DFT results

HISS run on ZrPdNiSi2 (I-4m2) finished: DOS within ~0.2 eV of E_F = 0.347 states/eV per atom, Hill-averaged shear modulus G_H = 79.21 GPa, polycrystalline Young's modulus (Hill) = 208.2 GPa, stiffness matrix element C11 = 252.4 GPa, stiffness matrix element C12 = 131.0 GPa, stiffness matrix element C13 = 155.6 GPa
HSE12s run on orthorhombic SnPbSi (Imm2, #44), on the lattice of SnGeSi finished: DOS within ~0.2 eV of E_F = 0.089 states/eV per atom
r²SCAN run on tetragonal Ru₂GaAl (P4/mmm, #123) finished: DOS within ~0.2 eV of E_F = 0.785 states/eV per atom, ⟨v_F⟩ = 4.719 10⁵ m/s, Hill-averaged shear modulus G_H = 112.1 GPa, polycrystalline Young's modulus (Hill) = 288.5 GPa, stiffness matrix element C11 = 342.5 GPa, stiffness matrix element C12 = 167.0 GPa
GGA-PBEsol run on Ca3ZnAl3Cd2 (P-62m) finished: DOS within ~0.2 eV of E_F = 0.411 states/eV per atom, Hill-averaged shear modulus G_H = 35.10 GPa, polycrystalline Young's modulus (Hill) = 85.51 GPa, stiffness matrix element C11 = 84.48 GPa, stiffness matrix element C12 = 32.40 GPa, stiffness matrix element C13 = 31.23 GPa
DFT-LDA run on cubic Ti₃Si (Pm-3m, #221) (remark: doubtful: the average over energy may be far from the value at the Fermi level itself, and can even change the other way) finished: DOS within ~0.2 eV of E_F = 1.269 states/eV per atom
WC run on tetragonal HfZrSn (I4mm, #107) finished: DOS within ~0.2 eV of E_F = 0.565 states/eV per atom, ⟨v_F⟩ = 2.993 10⁵ m/s
WC run on tetragonal BaAgGe (P4/nmm, #129) finished: DOS within ~0.2 eV of E_F = 0.740 states/eV per atom
HSE12s run on tetragonal VGaRu₂ (P4/mmm, #123) finished: DOS within ~0.2 eV of E_F = 0.203 states/eV per atom, ⟨v_F⟩ = 4.202 10⁵ m/s, Hill-averaged shear modulus G_H = 148.0 GPa, polycrystalline Young's modulus (Hill) = 376.7 GPa, stiffness matrix element C11 = 447.0 GPa, stiffness matrix element C12 = 199.4 GPa